Computed values

beta-lithium metagallate
functional: LDA
formation energy: -2.32 eV per atom

diantimony tritelluride, freestanding sheet
functional: LDA
computed smallest direct gap: 0.842 eV

Ta2NbAl9 (#12)
functional: GGA-PBE
density of states within about 0.4 eV of the Fermi level: 0.175 states/eV per atom

Pb4SnS5 (#139)
functional: GGA-PBE
volume: 26.8 Å³ per atom

SnSi5C6 (#156), +2% strain along the [0001] axis, no transverse cell relaxation
functional: HSE06@PBE
computed band gap: 1.70 eV

In2Al3As5 (#119), +2.25% shear deformation between [100] and [001]
functional: GGA-PBEsol
computed smallest direct gap: 0.806 eV

osmium sesquisilicide (#60), (001)-plane biaxial strain: -1.5%
functional: PET-MAD-S 1.6 (machine-learned potential)
energy relative to the unstrained cell: 8.020 meV/atom
mean in-plane stress, positive in tension: -6.234 GPa

Ag5SnPbO6 (#149), -2.25% strain along the [11-20] axis, no transverse cell relaxation
functional: r²SCAN
density of states within about 0.4 eV of the Fermi level: 0.117 states/eV per atom

ScIn2AlO6 (#146)
functional: GGA-PBE
computed band gap: 2.66 eV

AgCu5Cl6 (#156), under uniaxial strain of +0.75% in the [11-20] direction
functional: LDA
volume: 18.6 Å³ per atom

HfZr2Ta5Si4 (#35)
functional: r²SCAN
volume: 17.0 Å³ per atom

titanium orthosilicate (#216), pressurized to 6 GPa
functional: CHGNet 0.3.0 (machine-learned potential)
volume: 19.8 Å³ per atom

FeTaO2Te2 (P2/m)
functional: GGA-PBEsol
volume: 17.4 Å³ per atom

ZnPtO3 (Cmcm)
functional: mBJ
remark: doubtful
hole mass (harmonic mean over directions): 1.787 m_e

AgNa2N (#123)
functional: PET-OMat-S (machine-learned potential)
remark: without LO-TO splitting
highest zone-center phonon frequency: 592 cm⁻¹

SiGe9 (#44), (100)-plane biaxial strain: -1.5%
functional: HSEsol
remark: doubtful: the step to a band edge, which was taken from another method's bands, may not hold here
computed band gap: 0.70 eV

1T-HfS2 (P-3m1)
functional: HSE06@PBE
computed band gap: 1.75 eV
expt.: band gap = 1.96 eV (n-type)

Ni2GeSi (#31)
functional: PET-OMAD-S (machine-learned potential)
volume: 12.5 Å³ per atom

Ta3TiC4 (Pmmm), -1.5% uniaxial strain along [010]
functional: GGA-PBE
lattice constant a: 3.150 Å
lattice constant b: 4.385 Å
lattice constant c: 6.297 Å
density: 12.19 g/cm³
mean distance to the nearest neighbour: 2.193 Å
shortest distance from C to its first shell of neighbours: 2.193 Å

KYAg8 (C2/m)
functional: PET-OMAD-S (machine-learned potential)
lowest optical phonon at the zone centre (negative if imaginary): 39.36 cm⁻¹

GaAl2As3 (P3m1), +2% biaxial strain in the (11-20) plane
functional: LDA
computed band gap: 0.74 eV

Cu3In5 (#6), (001)-plane biaxial strain: -0.5%
functional: GGA-PBEsol
longest distance from Cu to its first shell of neighbours: 3.313 Å
strain normal to the (001) plane: 0.560 %

CoNi3Si8 (Pm-3m), -1% biaxial strain in the (111) plane
functional: PET-OMat-S (machine-learned potential)
volume: 13.0 Å³ per atom

CeBrCl2 (#6)
functional: revPBE
largest spin moment on one atom: 0.945 μB

Al2NP (#156)
functional: PET-MAD-S 1.6 (machine-learned potential)
lowest optical phonon at the zone centre (negative if imaginary): 171.1 cm⁻¹

CrMo7N8 (#156)
functional: MACE-MPA-0 (machine-learned potential)
remark: doubtful
volume: 9.7 Å³ per atom

Pb2OF2 (#12)
functional: r²SCAN
hole mass (harmonic mean over directions): 0.777 m_e

Pb2TiSnO6 (#123), pressurized to 10 GPa
functional: GGA-PBEsol
computed band gap: 1.76 eV

In3GaSe4 (#156), +1.8% shear deformation between [1-100] and [0001]
functional: PBE+D3(BJ)
computed band gap: 0.32 eV

CoCu5 (#123)
functional: GGA-PBEsol
volume: 11.1 Å³ per atom

WReSe4, sheet, +3.6% biaxial strain in its plane
functional: GGA-PBEsol
work function: 4.83 eV

MgZnO2 (#26), under uniaxial strain of +2% in the [100] direction
functional: GGA-PBEsol
computed band gap: 2.00 eV
expt.: Mg0.5Zn0.5O (alloy): band gap = 4.5 eV (film)